Computed values

| Compound | Symmetry | Case | Theory | Remark | Calculated energy band gap [eV] | measured |
|---|---|---|---|---|---|---|
| (11-20) Pt₂LaSrAs₂ surface | P-3m1, No. 164 | 8.6 Å film | r2SCAN meta-GGA | - | 0.00 | - |
| ZnCd₂BeTe₄ | Cm, No. 8 | - | HSE06 hybrid DFT | - | 1.88 | - |
| HfTiCu | P4/mmm | (101) surface, 11.7 Å film | DFT-LDA | - | 0.00 | - |
| NiRhF6 | P312 | (11-20) surface, 9.5 Å film | HSE06 hybrid DFT | doubtful | 0.50 | - |
| YNbSi | P4/nmm | (100) surface, 7.9 Å film | HSE06 hybrid DFT | - | 0.00 | - |
| Mg2PtAg3O6 | - | (010) film, about 14 Å thick ({11-20} on the underlying hexagonal axes), with Ba for the outermost Mg | r2SCAN meta-GGA | - | 0.00 | - |
| LaRhP | I41md | (110) surface, 4.3 Å film | MS-PBEl | - | 0.00 | bulk LaRhP (I41md): band gap = 0 eV (a metal, no gap) |
| IrAsTe | - | film, in (010) orientation,, about 12 Å thick | optB88-vdW | - | 0.58 | - |
| (110) IrYCa surface | F-43m, No. 216 | 16.6 Å film | HSE06 hybrid DFT | - | 0.00 | - |
| TaMo2S6 | Cm | sheet, 2 layers | r²SCAN+D3(BJ)-ATM | - | 0.00 | - |
| Cd₂MgSe₃ | Imm2, No. 44 | - | N12 | - | 1.16 | - |
| Fe5Ir | Cmmm | (010) surface, 17.3 Å film | r2SCAN meta-GGA | - | 0.00 | - |
| (100) Al₈W₃ surface | C2/m, No. 12 | 4.5 Å film | HSE06 hybrid DFT | - | 0.00 | - |
| Pd₆Ca₂Si | R-3m, No. 166 | - | HISS | - | 0.00 | - |
| (001) InAu surface | Cmcm, No. 63 | 10.7 Å film | HSE06 hybrid DFT | - | 0.00 | bulk InAu (phase not stated): band gap = 0 eV (a metal, no gap) |
| (100) AlHg₂AgS₄ surface | I-42m, No. 121 | 11.5 Å film | HISS | - | 2.71 | - |